Formula	Case	Method	Remark	Result
reaction Ni(tmeda)Cl2* → Ni(CH3N(CH2)CH2CH2N(CH3)CH3)Cl2* + H* on Ni/Si-terminated NiSi(111) precovered with 2.6 N(CH3)2 per nm²	1.54 nm² cell, tmeda: tetramethylethylenediamine	RPBE//rev-vdW-DF2	an adsorbed state may be short-lived; the barrier may be too low, as DFT didn't follow the whole path; may be bound too weakly, as this method favours another spin; the reactant is unbound in this method, so this means little	forward activation barrier from the adsorbed reactant 2.05 eV
amorphous SiO2 capped with amorphous HfO2	O vacancy with added 2 H (charge 0; 0.6 Å into the amorphous HfO2 from the interface; nearest its centre are H at 0.8 Å, H at 1.1 Å and Hf at 1.9 Å) in a stack	PBEsol on HSE06 geometries	atoms' shifts narrowly missed their lab check; one small model of the interface; includes a wider rearrangement of the stack	Si 2p ΔBE due to the defect (initial state, single atom, r = 3.4 Å from the defect centre) 0.20 eV; O 1s ΔBE due to the defect (initial state, single atom, r = 3.5 Å from the defect centre) 0.14 eV; Hf 4f ΔBE due to the defect (initial state, single atom, r = 3.6 Å from the defect centre) 0.06 eV; O 1s ΔBE due to the defect (initial state, single atom, r = 3.8 Å from the defect centre) -0.13 eV; Hf 4f ΔBE due to the defect (initial state, single atom, r = 3.8 Å from the defect centre) -0.21 eV; O 1s ΔBE due to the defect (initial state, single atom, r = 3.9 Å from the defect centre) 0.15 eV